Simulation summary

## hafnium dioxide (HfO<sub>2</sub>) (space group Pca2<sub>1</sub>, no. 29), tantalum-on-hafnium substitution, charge -2, spin 1/2, about C1 symmetry, nucleus: O with 3 Hf at 2.05 to 2.49 Å and 1 Ta at 2.10 Å, 2.1 Å from the atom with the most spin
PBEsol on HSE06 geometries results
remark: this charge is never the stable one; the electron may be partly the host's own
¹⁷O isotropic hyperfine coupling constant: 0.63 MHz
¹⁷O anisotropic hfi parameter (A∥ − a)/2: -4.64 MHz
¹⁷O C<sub>Q</sub>: -1.34 MHz
Voronoi spin population of the atom: 0.054 electrons